Computed values

crystal	method	remark	thermochemical threshold energy at 0 K [eV]
dissociation of an isolated VBr₄ molecule into VBr₃ and Br⁻ upon capture of a free electron	PBE0-D3(BJ)//ωB97X-D3(BJ)	not checked against measurements	-0.83
gas-phase dissociative ionization e⁻ + InMe2Et → InMeEt⁺ + CH3 + 2 e⁻	B2GP-PLYP-D3(BJ)//ωB97X-D3(BJ)	not checked against measurements	8.31
electron-attachment-induced CO loss from gas-phase MoBr₂(CO) giving MoBr₂⁻	PBE0-D3(BJ)//ωB97X-D3(BJ)	not checked against measurements	-1.34
gas-phase electron-impact dissociative ionization e + CoCl(CO) → Co(CO)⁺ + Cl + 2e	ωB97M-V//ωB97X-D3(BJ)	not checked against measurements	11.34
electron-attachment-induced OH loss from gas-phase SeO(OH) giving SeO⁻	r2SCAN-D4//ωB97X-D3(BJ)	not checked against measurements	1.20
gas-phase ion-pair formation e⁻ + Si(CH2Ph)F3 → Si(CH2Ph)F2⁺ (rearranged) + F⁻ + e⁻	r2SCAN-D4//ωB97X-D3(BJ)	not checked against measurements	10.37
the gas-phase dissociative electron attachment e⁻ + Rh(NMe2)2 → Rh(NMe2)⁻ + NMe2	ωB97M-V//ωB97X-D3(BJ)	not checked against measurements; spin-contaminated	1.89
gas-phase dissociative ionization e⁻ + PCl2(NEtMe) → PCl2 + NEtMe⁺ (rearranged) + 2 e⁻	B2GP-PLYP-D3(BJ)//ωB97X-D3(BJ)	not checked against measurements	8.25
dissociation of an isolated CHCl₂I molecule into CHCl₂ and I⁻ upon capture of a free electron	B2GP-PLYP-D3(BJ)//ωB97X-D3(BJ)	not checked against measurements	-1.08
dissociation of an isolated TiH₃(SH) molecule into TiH₂(SH) and H⁻ upon capture of a free electron	CCSD(T)//ωB97X-D3(BJ)	not checked against measurements	1.69
ReI⁻ + I dissociation channel of electron attachment to an isolated ReI₂ molecule	ωB97M-V//ωB97X-D3(BJ)	not checked against measurements	1.24
loss of neutral NH₃ on electron ionization of gas-phase In(NH₃) to leave In⁺ and 2 free electrons	r2SCAN-D4//ωB97X-D3(BJ)	not checked against measurements	6.23